DFT results

| crystal | symmetry | case | method | remark | result |
|---|---|---|---|---|---|
| NbMoS4 | No. 164 | As on the S site (site 2 of 4), x_As = 12.5% | r2SCAN+D3(BJ) | - | lattice constant a 3.205 Å; c-axis length 25.18 Å; average distance from the dopant site to its 3 nearest neighbors 2.792 Å; per-atom volume change ΔV/V0 0.266 % |
| (11-20)-oriented L11 NiCu surface | No. 166 | film 7.4 angstroms in thickness | optB86b-vdW | - | near-Fermi-level density of states (DOS, window half-width ≈ 0.2 eV) 0.993 states/eV per atom; DOS spin polarization near EF -56.21 %; maximum spin magnetic moment on a single atom 0.500 μ_B |
| Bi3SbS2TeSe3 | No. 8 | two-dimensional crystal, 1-layer slab | PBEsol+D3 | doubtful | conduction band minimum below the vacuum level 5.0 eV |
| (11-20)-oriented rhombohedral LaAlO3 surface | - | film 10.7 angstroms in thickness | PBEsol | - | valence band maximum below the vacuum level 6.3 eV |